Computed values

vdW-DF run on tetragonal Fe1 Mn1 Zn4 (space group P4/mmm), [100] axis strained uniaxially by +0.8% finished: calculated band gap = 0.00 eV